reaction MoH2(Cp)* → MoH2* + (Cp)* on Mo(110) / optB88-vdW//rev-vdW-DF2 (remark: the same calculation in rev-vdW-DF2 missed its lab check) / reaction barrier measured from the adsorbed reactant 0.49 eV
TiO₂ in the rutile structure with Sc on 2 of the Ti sites and F on 2 of the O sites in 8 formula units, most stable of the configurations tested, unstressed, P1 space group / PBEsol (remark: not checked against measurements) / softest optical mode frequency at Γ (24 atoms per cell, LO-TO splitting not included) 85 cm^-1 / highest long-wavelength optical phonon frequency (24-atom cell, no longitudinal-transverse splitting) 808 cm^-1